germanium (Ge), substitutional P dopant ($\mathrm{P_{Ge}}$), experimental lattice constant, charge state +1, T$_d$ symmetry / DFT-r2SCAN / mean distance from P to 4 Ge neighbours (for the defect's P, 64-site cell, one k-point): 2.421 Å / net spin moment: 0 μB